First-principles data

CuGe2La [No. 63], compare: elements / DFT (PBEsol) / PBEsol band gap 0.00 eV
beta-Bi2Rh(100) surface / RPA, on RPBE's structures / OH adsorption energy E_ads calculated within the random-phase approximation (RPA) 0.92 eV
HfTiAs [Pnma] / DFT (r2SCAN) / E_f -1.0 eV/atom
Gd2Os3B5 [C2] / DFT (r2SCAN) / E_f -0.5 eV/atom